{"compound": "WRu₂B₅", "space_group": "P3m1, no. 156", "method": "time-dependent LDA", "main peak position of the TDDFT energy-loss function [eV]": 27.0}
{"compound": "cubic potassium calcium trifluoride", "observed": "KCaF3 (Pnma): density = 2.67 g/cm³ (single crystal, laser host, lightly Yb-doped)", "method": "r²SCAN", "density [g/cm^3]": 2.63, "decomposition energy (negative if stable) [meV per atom]": 30, "E_coh per atom [eV/atom]": 4.80}
{"compound": "Ir₃Sn₇", "space_group": "Im3̄m, no. 229", "method": "r²SCAN+rVV10", "calculated band gap Eg [eV]": 0.00}
{"compound": "TcOs₃", "space_group": "P6₃/mmc, no. 194", "method": "r²SCAN", "density [g/cm^3]": 19.77, "decomposition energy (negative if stable) [meV per atom]": -13, "E_coh per atom [eV/atom]": 7.74, "total density of states (TDOS) at EF [per eV per atom]": 0.64}
{"compound": "Yb₂InSn₂", "space_group": "Cmmm, no. 65", "method": "r²SCAN", "formation energy per atom [eV/atom]": -0.61}
{"compound": "Tl₃AsTe₃", "space_group": "P1, no. 1", "method": "r²SCAN", "ε∞": 15.70}
{"compound": "LaAgTa₂O₇", "space_group": "I4̄m2, no. 119", "method": "r²SCAN", "net spin moment [Bohr magnetons per atom]": 0.00}
{"compound": "matlockite-type lead bromide fluoride", "method": "r²SCAN+rVV10", "formation energy per atom [eV/atom]": -1.88}